Computed values

According to r2SCAN, CsMg<sub>2</sub>Cd<sub>2</sub>As<sub>3</sub> [Pmmm, no. 47] has a density of 4.756 g/cm³, a mean distance to the nearest neighbour of 2.838 Å, a lattice constant a of 4.475 Å, a lattice constant b of 4.506 Å, a lattice constant c of 10.93 Å and a mean distance from the Cd site to its 8 nearest neighbours of 2.962 Å.